DFT results

Compound & Symmetry & Functional & Result \\
\hline
CdHgSbCl & No. 156 & AM05 & ΔE$_{f}$ -0.19 eV atom⁻¹ \\
Sc2Ga2YN5 & I-4m2 & DFT-LDA & m$_{e}$* 0.81 m_e \\